Calculated properties

Crystal	Symmetry	Case	Functional	Remark	Isotropic ²⁵Mg hyperfine coupling a [MHz]	Axial ²⁵Mg hyperfine coupling b (A∥ = a + 2b) [MHz]
MgO	Fm-3m	Ti on Mg's site next to a vacancy of O, charge +1, spin 1/2, about C2v symmetry, nucleus: Mg with 5 O at 2.06 to 2.14 Å, 3.0 Å from the atom with the most spin, mean of 2 alike	r2SCAN on HSE06 geometries	the isotropic part lacks core polarization	2.06	-0.21